Crystal	Symmetry	System	Method	Typical nearest-neighbor distance d(Zr–Zr) [angstrom]	Typical separation of Zr from its nearest Si neighbour [angstrom]	Typical nearest-neighbor distance d(Si–Si) [angstrom]
ZrSi2	Cmcm	randomly located silicon vacancy defects (V_Si), c = 11.8/100 per lattice site, or 18% relative to Si sites only	PBEsol	3.45	2.67	2.46